DFT results

compound & space group & functional & mean Bader basin volume V_Bader of K [Å^3] & mean Bader basin volume V_Bader of C [Å^3] & mean Bader basin volume V_Bader of N [Å^3] \\
\hline
K5(CN2)3 & Im-3m & DFT-r2SCAN & 20.0 & 8.6 & 21.0 \\